DFT results

Ca2GeS4 in Pnma, (100) surface, ending in Ca over 2 S, from the bulk band edges; r2SCAN+rVV10; electron affinity 3.9 eV